First-principles data

Formula  Space group  Case  Theory  Remark  Result
InGaZnO4  #10  F interstitial, ordered-cation model, ground-state structure for each q  HSE06  the supercell may bias an open shell's anisotropy; not checked against measurements  strain derivative of the formation energy in charge state 0 under tensile biaxial strain in the (001) plane -172 meV/%; strain derivative of the defect formation energy under uniaxial tension along [100], charge state 0 -45 meV/%
monoclinic ZrO2  -  Cl-for-O substitution paired with a F-for-O substitution, ground-state configuration in each charge state  r2SCAN  the supercell may bias an open shell's anisotropy; not checked against measurements  strain derivative of the defect formation energy, dE_f/dε, for biaxial tension in the (001) plane, q = +1, E_F at the VBM -202 meV/%; rate of change of formation energy with axial tensile strain, stress applied along [100] only, charge +1, electron chemical potential at the valence band maximum 15 meV/%